First-principles data

Formula; System; Functional; Remark; Result
bare TiN(100) surface; "reaction HfCl4 → HfCl3* + Cl* at a full inhibitor layer of butanal (bound by butanal → C4H7O* + ½ H2; 5.6 per nm²), less one molecule per cell,, surface cell area 1.78 nm², p = 10 Pa"; transition-state theory on rev-vdW-DF2//r2SCAN+rVV10; "not checked against measurements; from a constrained structure, not a true saddle; other bonds change too; the top may be a constrained point on the way into the layer; with estimated vibrations"; lg(k/s⁻¹) for the reaction starting from the adsorbed state, 250 °C 5.9
bare tungsten(110); "reaction [C8H17O3P]H* + Hf(NMe2)4 → [C8H17O3P]Hf(NMe2)3* + HNMe2 (Hf(NMe2)4 = tetrakis(dimethylamido)hafnium) at a full inhibitor layer of octylphosphonic acid (bound by OctPO3H2 → PC8H18O3* + ½ H2; 5.4 per nm²), less one molecule per cell,, surface cell area 1.48 nm², p = 10 Pa"; transition-state theory on rev-vdW-DF2//r2SCAN+rVV10; "not checked against measurements; from a constrained structure, not a true saddle; the reference layer relaxed to a lower form; with estimated vibrations"; "activation energy of the reaction from the adsorbed state, from the local Arrhenius slope at 250 °C 5.97 eV; lg(k/s⁻¹) for the reaction starting from the adsorbed state, 250 °C -49.0; log10 of the reactive uptake coefficient at 250 °C -64.6"
bare ruthenium(0001); "tricarbonyl(trimethylenemethane)ruthenium adsorbed on a full inhibitor layer of benzenethiol (bound by PhSH → C6H5S* + ½ H2; 1.9 per nm²), less one molecule per cell,, surface cell area 1.57 nm², p = 10 Pa"; transition-state theory on rev-vdW-DF2//r2SCAN+rVV10; "not checked against measurements; with estimated vibrations"; log₁₀ of the equilibrium fractional surface coverage of the undissociated molecule at 250 °C, reactions excluded 0.0
a-SiO2 slab with 4.1 surface OH per nm²; "dicarbonyl(methylcyclopentadienyl)(nitrosyl)molybdenum adsorbed on a full inhibitor layer of bis(dimethylamino)dimethylsilane (bound by SiMe2(NMe2)2 + H* → SiC4H12N* + C2H7N; 2.1 per nm²), less one molecule per cell,, supercell area of 1.45 nm²"; r2SCAN+rVV10; "not checked against measurements; one patch of a glass that a learned potential made; the reference layer relaxed to a lower form; the slab has a lower form"; molecular adsorption energy (negative if bound) -0.77 eV
a-HfO2 slab with 6.7 surface OH per nm²; "reaction HfCl4 → HfCl3* + Cl* at a full inhibitor layer of phenylphosphonic acid (bound by PhPO3H2 + OH* → PC6H5O3* + H* + H2O; 3.3 per nm²), less one molecule per cell,, surface cell area 1.19 nm², p = 10 Pa"; transition-state theory on r2SCAN+rVV10; "not checked against measurements; one patch of a glass that a learned potential made; with estimated vibrations"; "log10(A / s⁻¹) for the reaction from the adsorbed state at 250 °C 12.2; lg(k/s⁻¹) for the reaction starting from the adsorbed state, 250 °C 2.5"
bare copper(111); "bis(2,4-dimethylpentadienyl)ruthenium adsorbed on a full inhibitor layer of butanethiol (bound by BuSH → C4H9S* + ½ H2; 6.1 per nm²), supercell area of 1.48 nm²"; rev-vdW-DF2//r2SCAN+rVV10; not checked against measurements; molecular adsorption energy (negative if bound) -0.38 eV
bare Mo(110); "(cyclopentadienyl)indium adsorbed on a full inhibitor layer of (dimethylamino)trimethylsilane (bound by SiMe3(NMe2) → SiC5H14N* + ½ H2; 2.0 per nm²), 1.54 nm² cell, gas at 10 Pa"; transition-state theory on r2SCAN+rVV10; "not checked against measurements; it binds more strongly between the inhibitors; rates may be too high at low temperature; with estimated vibrations"; log₁₀ of the equilibrium fractional surface coverage of the undissociated molecule at 250 °C, reactions excluded -8.9
wurtzite CoO(0001) with 5.7 bridging OH per nm² (a model of cobalt's native oxide); reaction Hf(NO3)4 → Hf(NO3)3* + NO3*, 1.40 nm² cell; r2SCAN+rVV10; not checked against measurements; ΔE_rxn (separated reactants → adsorbed products) -3.25 eV
OH-terminated disordered RuO2 layer on Ru(0001) at 3.8 OH/nm², modelling native ruthenium oxide; reaction O-H* + Zr(NMe2)4 → O-Zr(NMe2)3* + HNMe2 (Zr(NMe2)4 = tetrakis(dimethylamido)zirconium), supercell area of 1.57 nm²; r2SCAN+rVV10; one patch of a glass that a learned potential made; "Bader net atomic charge of the reacting H at the saddle point 0.56 e; Bader net atomic charge of the reacting Zr at the saddle point 2.39 e; Bader net atomic charge of the reacting N at the saddle point -1.21 e"
a-Al2O3 slab with 7.2 surface OH per nm²; "reaction C11H19O2* + H2 → Hthd + H* at a full inhibitor layer of 2,2,6,6-tetramethyl-3,5-heptanedione (enol) (bound by Hthd + OH* → C11H19O2* + H2O; 1.8 per nm²), supercell area of 1.11 nm²"; r2SCAN+rVV10; "one patch of a glass that a learned potential made; the slab has a lower form"; H–Al bond length of the newly formed bond in the product 1.58 Å
Si(100)-(2×1), with one H on each dimer atom; reaction Si-H* + SnCl4 → Si-SnCl3* + HCl, 1.18 nm² cell, gas at 10 Pa; transition-state theory on r2SCAN+rVV10; "this method missed its lab check on sticking probabilities; an approximate top, which may be no true saddle"; "log10(A / s⁻¹) for the reaction from the adsorbed state at 250 °C 12.8; lg(k/s⁻¹) for the reaction starting from the adsorbed state, 250 °C 1.9"
bare platinum(111); "reaction MoCl5 → MoCl4* + Cl* at a full inhibitor layer of butanethiol (bound by BuSH → C4H9S* + ½ H2; 5.4 per nm²), supercell area of 1.67 nm²"; rev-vdW-DF2//r2SCAN+rVV10; "not checked against measurements; an unconfirmed saddle; includes a rearrangement of the surface; the adsorbed precursor is ionized, so this holds only at about one per cell; the inhibitors move aside, over an unknown barrier"; energy barrier with respect to the adsorbed state 2.52 eV